Within r2SCAN+SOC, monoclinic InSe (space group C2/m) (remark: doubtful: it includes the strain energy of another functional's geometry) is found to have a ΔE (vs. P63/mmc phase) of 33.43 meV per atom. Within DFT (PBEsol), cubic Heusler GaMn₃ (remark: not the ground state) is found to have a ΔE (vs. P63/mmc phase) of -1.32 meV per atom and a Voigt-Reuss-Hill Poisson ratio ν_VRH of 0.330. Within PBEsol+D3, CaCuBi intermetallic (space group No. 216) (remark: doubtful: it includes the strain energy of another functional's geometry) is found to have a ΔE (vs. P63/mmc phase) of 3.91 meV per atom. rock-salt hafnium nitride (space group No. 225) was studied in revTPSS (remark: doubtful), where its ΔE (vs. P63/mmc phase) equals -30.34 meV per atom. Zr₂N₂Te (space group No. 164) was studied in hybrid DFT (HSE06) (remark: doubtful: it includes the strain energy of another functional's geometry), where its ΔE (vs. P63/mmc phase) equals 7.98 meV per atom. Within MS-B86bl, Cu₂In intermetallic (space group No. 139) (remark: doubtful: it includes the strain energy of another functional's geometry) is found to have a ΔE (vs. P63/mmc phase) of -34.91 meV per atom. vanadium aluminum carbide (space group No. 166) was studied in vdW-DF-cx (remark: doubtful: it includes the strain energy of another functional's geometry), where its ΔE (vs. P63/mmc phase) equals 89.31 meV per atom. wurtzite mercury selenide was studied in hybrid DFT (HSE06) (remark: doubtful: it includes the strain energy of another functional's geometry), where its ΔE (vs. P63/mmc phase) equals -116.7 meV per atom. palladium (space group No. 229) was studied in DFT-LDA (remark: doubtful), where its ΔE (vs. P63/mmc phase) equals 46.99 meV per atom. Within PET-OMAD-S (machine-learned potential), Cu₃Bi intermetallic (space group No. 166) is found to have a ΔE (vs. P63/mmc phase) of -21.15 meV per atom. calcium hydride (space group No. 225) was studied in SevenNet-l3i5 (machine-learned potential), where its ΔE (vs. P63/mmc phase) equals -83.43 meV per atom. Within AM05, HgTe (space group F-43m) is found to have a ΔE (vs. P63/mmc phase) of -155.8 meV per atom.